DFT results

Calculations on the ligand transfer F* + SnCl4 → Cl* + SnFCl3, which hands Cl to a top Hf atom (originally bonded to 5 F and 3 O) on fluorine-terminated m-HfO₂(1̄11) with a F surface density of 18.3 nm⁻² (surface area of 1.31 nm² per cell) with ωB97M-V//r²SCAN+rVV10 (remark: r2SCAN+rVV10 missed its lab check on barriers; a higher saddle may lie on the way; a lower path may exist; a more strongly bound state lies off this path; the saddle may be that of another motion; the starting site has a lower form; the surface is metastable, as it has a lower form) yield an overall barrier (largest rise from any state to a later one, desorption included) of 1.34 eV.
With PBEsol on HSE06 geometries, we obtain for a nearest-neighbor Li_{Ga}–F_{N} pair in GaN (charge +1, spin 1/2, about Cs symmetry, nucleus: F with 1 Li at 2.07 Å and 3 Ga at 2.13 to 2.26 Å, part of the defect, 3.42 Å from the atom with the most spin) (remark: in a test radical the isotropic part was over 25% off the all-electron value) an isotropic ¹⁹F hyperfine coupling a of -3.99 MHz and an axial ¹⁹F hyperfine coupling b (A∥ = a + 2b) of 3.36 MHz.
Calculations on zinc blende Zn0.67Mg0.33O with Si on 4.17% of the cation sites and compensating vacancies on 4.17% of the cation sites (stress-free, one quasi-random Zn28Mg16Si2O48 cell) with HSE06 on r²SCAN+rVV10 geometries (remark: not checked against measurements) yield a highest filled level relative to the wurtzite phase's (aligned at the anions) of 0.00 eV and a lowest empty level relative to the wurtzite phase's (aligned at the anions) of -0.17 eV.
With r²SCAN+rVV10, we obtain for the ligand transfer F* + CCl4 → Cl* + CFCl3, which hands Cl to a top Sc atom (originally bonded to 5 F) on fivefold-coordinated site on ScF₃(100) (surface area of 1.62 nm² per cell) (remark: not checked against measurements) an adsorption energy before reaction (negative if bound) of -0.70 eV, a reaction energy (from the separated reactants to the separated products) of -0.22 eV, a reaction energy (from the separated reactants to the adsorbed products, before desorption) of -0.48 eV and a desorption energy of the gaseous product of 0.26 eV.
Calculations on the surface step NH₃* + I* ⟶ NH₂* + HI* on NiAl(100) terminated by Al with r²SCAN+rVV10//rev-vdW-DF2 (remark: the same calculation in rev-vdW-DF2 missed its lab check; no saddle, and the path may rise further) yield an energy of the proposed path's top above the separately adsorbed reactants of 2.18 eV.
With LAK ΔSCF on r²SCAN geometries, we obtain for an O atom (neighbours Ga at 1.84 Å (which has 4 O), In at 2.16 Å (6 O), In at 2.18 Å (6 O), In at 2.52 Å (6 O)) in amorphous In-Ga-O with In:Ga = 3:1 (non-defective cell, melt-quench realization 5) (remark: not checked against measurements; a learned potential made the glass) a core-level O 1s binding-energy shift (relative to its element's mean in the defect-free film) of 0.54 eV.
Calculations on the band of the Mo-O stretch of O bonded to Mo and Si (mixed with the Si-O stretch of O bonded to Mo and Si; one mode per cell) at the reacting site before the step O-MoCl4* + AlEt3 → O-MoEtCl3* + AlEt2Cl (earlier: MoCl5 binds at O-H and loses Cl as HCl) on (101) surface of α-cristobalite SiO₂ with 4.9 Q³ silanols/nm² (in-plane cell area of 1.6 nm²) with DFT (PBEsol) (remark: not checked against measurements) yield an infrared intensity (per cell, field normal to the surface) of 380 km/mol.
Calculations on aqueous Si-Br bond breaking on post-halogen-etch Si (Si(SiH₃)₃-Br cluster) with HF as the attacking species (microsolvated with 1 extra H2O, 1 mol·L⁻¹ etchant, associative (via adduct)) with LC-ωPBE-D3(BJ)/SMD//B3LYP-D4 (remark: this method missed its lab check; no saddle was found, so a constrained structure stands in for it; in ωB97M-V/SMD it lies below a neighboring minimum, so is no barrier from that side) yield a Gibbs energy of the second transition state relative to the separated reactants (Si-Br breaks, 25 °C) of 36.3 kJ/mol.
Calculations on HF₂⁻ attack on a Ge(OGeH₃)₂(OH)-OGeH₃ cluster representing GeO₂ with Ge–O bond rupture in aqueous medium (3 additional explicit water molecules, 1 M etchant, associative mechanism) with ωB97M-V/SMD//B3LYP-D4 (remark: this method missed its lab check; no saddle was found, so a constrained structure stands in for it) yield a Gibbs energy of the third transition state relative to the separated reactants (Ge-O breaks, 25 °C) of 29.7 kJ/mol.
Calculations on Cl on O's site next to interstitial F in monoclinic ZrO2 in P21/c (charge -1, spin 1/2, on the O site with 3 Zr at a mean 2.09 Å, about C1 symmetry, nucleus: Zr with 7 O at 2.05 to 2.28 Å, 5.63 Å from the atom with the most spin) with hybrid DFT (HSE06) (remark: hardly checked against measurements for such a metal; much of the isotropic part may be the PAW potential's error; the isotropic part is numerically unsure by about 3 MHz; the orbital term is left out, and may be large; the isotropic part lacks core polarization) yield an isotropic ⁹¹Zr hyperfine coupling a of -4.22 MHz.
Calculations on adsorbed atomic F on bare Pt(111) (coverage 0.94 per nm²) with r²SCAN on r²SCAN+rVV10 geometries yield a work function with the adsorbate of 6.20 eV.
Calculations on the reaction Rh(acac)3* → Rh(CH3C(O)CHC(CH2)O)(acac)2* + H* on Rh(211) precovered with 0.6 CH3 per nm² (1.78 nm² cell, acac: acetylacetonate) with harmonic transition-state theory on r²SCAN+rVV10//rev-vdW-DF2 (remark: the same calculation in rev-vdW-DF2 missed its lab check on clean surfaces' barriers; any barrier to entering the layer is left out; the slab's lower magnetic state isn't used; may be too fast, as any rise to the separated fragments isn't counted) yield a log10 of the reaction probability per collision from the gas (300 °C, if the layer doesn't block it) of 0.0.
With HISS, we obtain for a near-interfacial As vacancy in the Al₂O₃/GaAs(001) heterostructure (Ga-terminated substrate) (depth 4.7 Å into GaAs from interface 1 (top cation-terminated GaAs(001)/Al₂O₃ interface), bonded to 4 Ga) (remark: one site in one model; the same calculation in HSE06 missed its lab check) a transition level above valence band of GaAs (+1/-1) of 0.95 eV.
With ωB97M-V//r²SCAN+rVV10, we obtain for the reaction Mg* + 2 F* + 2 THF(g) → Mg vacancy + MgF2(THF)2(g) at a top Mg atom (originally bonded to 5 F) on MgF₂(110) slab (surface area of 1.58 nm² per cell) (remark: not checked against measurements) an overall reaction energy per atom removed of 3.58 eV.
With HSE06 (partly with r²SCAN force constants) + T-matrix and Boltzmann transport, we obtain for Bi on C's site in C in Fd-3m (neutral, 1 unpaired electron, 1e20 defects/cm³) (remark: the same calculation in r2SCAN missed its lab check; leaves out scattering by the defect's spin or reorientation; from a small supercell, whose images affect the defect strongly) a mean phonon-defect scattering rate (4 THz) of 1800 ns⁻¹, a mean phonon-defect scattering rate (6 THz) of 52 ns⁻¹, a mean phonon-defect scattering rate (8 THz) of 46 ns⁻¹, a mean phonon-defect scattering rate (12 THz) of 80 ns⁻¹, a mean phonon-defect scattering rate (16 THz) of 130 ns⁻¹ and a mean phonon-defect scattering rate (24 THz) of 130 ns⁻¹.
Calculations on a nearest-neighbor Oᵢ–Zr_{La} pair in hexagonal La₂O₃ in P3̄m1, #164 (charge +2, spin 1/2, about C1 symmetry, nucleus: Zr with 6 O at 2.05 to 2.33 Å, part of the defect, 2.33 Å from the atom with the most spin) with DD-PBE0 on HSE06 geometries yield a quadrupole coupling eQVzz/h of ⁹¹Zr of -55.6 MHz and a net spin on the atom (in its Voronoi cell) of -0.010 electrons.
With r²SCAN+rVV10, we obtain for a freestanding (1̄11)-oriented monoclinic Hf₀.₅Zr₀.₅O₂ (P21/c) thin film with a thickness of 5 cation layers (layered Hf/Zr ordering, 5 adsorbed H₂O per face, 44 Å² surface cell) (remark: not checked against measurements; some molecules are loosely bound and turn easily; sensitive to the arrangement of H) a change from the bulk in the spacing between cation layers 1 and 2 (counted from the face with the higher vacuum level) of 0.0 % and a change from the bulk in the spacing between cation layers 2 and 3 (counted from the face with the higher vacuum level) of 0.3 %.
Calculations on a Ga atom (bonded to 1 H at 1.66 Å and 3 N at 1.92 to 1.94 Å; bonded to the added H; 0.9 Å into the GaN from the interface at the Ga face (0001) of GaN) at an O vacancy with added 2 H (charge +2; 0.9 Å into the amorphous Al2O3 from the interface at the Ga face (0001) of GaN) in a stack of Al₂O₃ on (0001) GaN with hybrid DFT (HSE06) (remark: one small model of the interface; the glass has partly ordered) yield an intrinsic-atomic-orbital (IAO) charge of Ga (ground state) of 0.75 e.
With r²SCAN+rVV10, we obtain for the reaction SiH2(NHtBu)2 → SiH2(NHtBu)* + NHtBu* (dissociative adsorption) on bare α-Al2O3(0001) (1.37 nm² cell) (remark: other bonds change too) a zero-point correction to the reaction energy (from the separated reactants to the product) of 0.02 eV.
Calculations on an ordered alloy with phosphorus at a site fraction x = 1/16 on the germanium sublattice of Ge in Fd3̄m, #227 (electrically neutral R3m cell of Ge₁₅P, tensile test along [111], fully relaxed apart from the imposed strain) with DFT (r2SCAN) yield a transverse strain (perpendicular to the load and to [1-10], at 15% tensile strain) of -1.9 %, a transverse strain (perpendicular to the load and to [1-10], at 17.5% tensile strain) of -2.1 % and a transverse strain (perpendicular to the load and to [1-10], at 20% tensile strain) of -2.2 %.
With DFT (r2SCAN), we obtain for a Ga atom (bonded to 4 O; 3.92 Å from the defect) at an O vacancy with one H 3.7 Å away (charge -1; as H on metal; the missing O was bonded to 2 Ga and 1 Zn; the metals nearest to the vacant site are Zn at 1.4 Å, In at 1.9 Å, Zn at 2.3 Å, Ga at 3.0 Å and Zn at 3.3 Å) in amorphous In-Ga-Zn oxide (In:Ga:Zn = 1:1:2) (remark: not checked against measurements; a learned potential made the glass; metals trap two of the electrons, and in HSE06 such forms are almost never as stable as charge +1; without the cell's charged background, about 0.2 eV higher per unit of positive charge; with the core hole its sign may differ) an initial-state Ga 1s binding-energy shift (relative to its element's mean in the defect-free film) of 0.15 eV and an initial-state Ga 1s binding-energy shift (relative to the same atom without the defect) of 0.01 eV.
Calculations on the polar Pca2₁ phase of HfO₂ with 12.5 cat.% Sc and compensating vacancies on 3.12% of O sites (uniform switching through the tetragonal structure, (111) film, ε_biax = +2%, one quasirandom Hf₂₈Sc₄O₆₂ cell) with HSE06 on r²SCAN+rVV10 geometries (remark: not checked against measurements; the tetragonal structure is distorted) yield a switching barrier of 39.0 meV per formula unit.
With DD-PBE0 on HSE06 geometries, we obtain for a nearest-neighbor Al_{Y}–Al_{Y} pair in cubic Y₂O₃ in Ia3̄, #206 (charge -1, spin 1/2, on the Y site with 6 O at a mean 2.28 Å and the Y site with 6 O at a mean 2.28 Å, about C1 symmetry, nucleus: Y with 6 O at 2.24 to 2.39 Å, 3.83 Å from the atom with the most spin) (remark: hardly checked against measurements for such a metal; the orbital term is left out, and may be large; the isotropic part lacks core polarization) an isotropic ⁸⁹Y hyperfine coupling a of -19.9 MHz and an axial ⁸⁹Y hyperfine coupling b (A∥ = a + 2b) of -2.40 MHz.
With hybrid DFT (HSE06), we obtain for the point defect Mg_{Al} in AlN (overall spin moment 1 μB when the defect charge is 0, 0 μB when it is -1) (remark: such energies were too low in their lab check) a vertical emission energy if radiative (electron capture at charge 0) of 4.12 eV and a vertical photoionization energy (hole release from charge 0) of 1.47 eV.
With HSE06 on r²SCAN geometries, we obtain for InAlP₂ (P-4m2) with 3.12% of the P sites occupied by S (6.8×10²⁰ cm⁻³) (periodically doped ordered alloy, neutral impurities, r2SCAN cell parameters from before doping, excluding SOC) (remark: this method missed its lab check) an optical effective mass along c (undoped host with as many electrons in rigid bands) of 0.353 m_e and an optical effective mass perpendicular to c (undoped host with as many electrons in rigid bands) of 0.482 m_e.
Calculations on an F atom (in C5HF6O2; bonded to C; one of 6 alike) of reacted hexafluoroacetylacetone (enol) (split into C5HF6O2 (on Zn) and H (on O)) on pristine wurtzite ZnO(101̄0) (adsorption density 0.75 nm⁻²) with PBEsol ΔSCF on r²SCAN+rVV10 geometries (remark: not checked against measurements; other products may be lower) yield a core-level F 1s binding-energy shift (relative to F bonded to C in gaseous Hhfac, a mean over 6 such atoms) of -1.54 eV.
With RPBE//r²SCAN+rVV10, we obtain for the reaction AlMe3 → AlMe2* + Me* (dissociative adsorption) on adsorbate-free Ti(0001) (A = 1.19 nm² per surface cell) (remark: r2SCAN+rVV10 missed its lab check on barriers; its electronic state is in doubt; r2SCAN+rVV10's magnetism here may be an artefact) an activation barrier (from the adsorbed state) of 0.05 eV and a transition-state energy (relative to the separated reactants) of -0.97 eV.
Calculations on a nearest-neighbor Hᵢ–Cl_{S} pair in 2H-WS₂ in P6₃/mmc, #194 (2H polytype, at the measured lattice, charge -1, Cs symmetry, local vibrational mode: the 3rd highest of 5) with hybrid DFT (HSE06) yield a harmonic wavenumber of 880 cm-1.
Calculations on the reaction Ir(C2H4)2(acac)* + O* → Ir(CH3C(O)CC(CH3)O)(C2H4)2* + OH* on Ir(111) precovered with 7.4 O per nm² (1.61 nm² cell, acac: acetylacetonate) with r²SCAN+rVV10//rev-vdW-DF2 (remark: the same calculation in rev-vdW-DF2 missed its lab check on clean surfaces' barriers; the clean surface's cell may differ in width) yield an energy of the transition state less that on the clean surface, both relative to the gas of 1.32 eV.
Calculations on a Ga atom (bonded to 4 O and 1 H; to 4 O without the defect; 1.83 Å from the defect) at an O vacancy with one H 2.6 Å away (charge -1; as H on metal; the missing O was bonded to 1 Ga and 3 Zn; the metals nearest to the vacant site are Ga at 1.5 Å, Zn at 1.7 Å, Zn at 1.8 Å, Zn at 3.0 Å and Ga at 3.3 Å) in amorphous InGaZnO_x (In/Ga/Zn molar ratio 1/3/2) with LAK on r²SCAN geometries (remark: such values missed their lab check; a learned potential made the glass; metals trap two of the electrons, and in HSE06 such forms are almost never as stable as charge +1) yield a quadrupole coupling C_Q of ⁷¹Ga of -32.5 MHz.
Calculations on O loss from WOF₄* to give WF₄* and O* on the Si-terminated (112) facet of tetragonal-phase WSi₂ already carrying 7.2 H adatoms per nm² (in-plane cell area 1.24 nm²) with harmonic transition-state theory on RPBE//rev-vdW-DF2 (remark: DFT didn't follow the whole path; may be too fast, as any rise to the separated fragments isn't counted) yield a log10 of the forward rate constant in s⁻¹ (200 °C) of -8.7, a log10 of the forward rate constant in s⁻¹ (300 °C) of -5.2, a log10 of the forward rate constant in s⁻¹ (400 °C) of -2.8 and a log10 of the reaction probability per collision from the gas (300 °C, if the layer doesn't block it) of -22.5.
With ωB97M-V//ωB97X-D3(BJ), we obtain for gaseous Pt(MeCp)(NH2)3 (remark: a ground state's spin is unsure) a ground-state spin multiplicity of 1.